TPSS predicts that Zn substituting for Cu in RuCuAl4 [I422] (1 in 4) has a density of states N(E) averaged over approximately E_F ± 0.4 eV of 0.478 states/eV per atom.

r²SCAN+rVV10 gives a neutral vanadium self-interstitial in Zr₂V₂GeSi [P4mm] (simulation box of 24 atoms) a density of states N(E) averaged over approximately E_F ± 0.4 eV of 0.514 states/eV per atom.